S₄Sn₂TeTl₂ (space group C2/c) / DFT (r2SCAN) / r2SCAN electronic dielectric constant 8.13
BiO₂Rb (space group Pbcn) / DFT (r2SCAN) / r2SCAN electronic dielectric constant 3.86